DFT results

[LAK on r²SCAN geometries] a-InGaZnO4 at a low density of 5.53 g/cm³, O atom (neighbours Ga at 1.82 Å (which has 4 O), In at 2.16 Å (6 O), In at 2.28 Å (4 O); 2.71 Å from the defect) at interstitial H (charge -1; as H on metal; nearest metals In at 1.7 Å, Ga at 2.9 Å, In at 2.9 Å, Ga at 3.4 Å and Ga at 3.5 Å) (remark: such values missed their lab check; a learned potential made the glass; usually not the lowest form at this charge; includes a lasting rearrangement of the glass): ¹⁷O NMR quadrupolar coupling parameter C_Q = 5.29 MHz, asymmetry η_Q of the quadrupole coupling tensor = 0.59